Simulation summary

r2SCAN predicts that Pd5TlTe [P4/mmm] has an ε_1 at 633 nm of -11 and an imaginary dielectric function ε_2(633 nm) of 23.

r2SCAN+SOC gives NaTlCeS3 [P21/m] a valence-band spin splitting of 0.00 meV, a linear spin-splitting coefficient for holes of 0.00 eV Å, a spin splitting of the conduction band of 0.00 meV and a spin-splitting coefficient α for conduction electrons of 0.00 eV Å.

r2SCAN+rVV10 predicts that (NH4)2SrFe(CN)6·2H2O [C2/c] has a valence-band hole effective mass at an angle of 16° to a of 7.5 m₀, a hole effective mass along b of 12 m₀ and a hole mass 16° off the ab-plane normal of 16 m₀.

HSE06 predicts that Cs3Ce2ScS6 [C2/m] has a calculated band gap of 2.67 eV.

r2SCAN+rVV10 predicts that Y3TiBi5 [P63/mcm] has a partial DOS of Y 4d states at E_F per eV and Y atom of 0.29, a partial DOS of Ti 3d states at E_F per eV and Ti atom of 0.59, a partial DOS of Bi 6s states at E_F per eV and Bi atom of 0.010 and a partial DOS of Bi 6p states at E_F per eV and Bi atom of 0.30.

r2SCAN+rVV10 predicts that CsUSe2 [R-3m] has an absorptive part of the interband relative permittivity at 0.5 eV of 9.0, an absorptive part of the interband relative permittivity at 0.75 eV of 5.6, an absorptive part of the interband relative permittivity at 1 eV of 3.5, an absorptive part of the interband relative permittivity at 1.25 eV of 2.0, an absorptive part of the interband relative permittivity at 1.5 eV of 2.5 and an absorptive part of the interband relative permittivity at 2 eV of 0.90.

r2SCAN+rVV10 gives BaCaCdAs2 [Cmc21] a pressure coefficient of the band gap dE_g/dP of -37.4 meV/GPa, a calculated bandgap volume deformation potential α_V of 1.72 eV, a calculated hydrostatic deformation potential of the lowest direct gap (dE/d ln V) of -1.42 eV and a bulk modulus B of 46.1 GPa.

r2SCAN gives Ca3Mg9Zn2 [Immm] a zinc 3d occupation number per atom of 10 and a DOS-weighted average of E − E_F over occupied Zn 3d states of -7.34 eV.

r2SCAN+rVV10 predicts that PbO [P63mc] has an electron effective mass m* of 0.55 m₀.

r2SCAN gives Zr5Pb3P [P63/mcm] a modulus of elasticity in shear of 66.7 GPa, a Young's modulus (Y) of 166 GPa, a Poisson coefficient of 0.25, a ρ of 9.32 g/cc, a bulk modulus B of 108 GPa and a universal anisotropy index A^U of 0.05.

r2SCAN predicts that Sc8PSe3S4 [R-3m] has an EFG V_zz (P) of 0.05 ×10²¹ V/m², a η_Q(P) of 0.00, an EFG V_zz (Se) of 1.68 ×10²¹ V/m² and a η_Q(Se) of 0.69.

r2SCAN+rVV10 predicts that Cs2AuH [Cmcm] has a bulk modulus B of 13 GPa.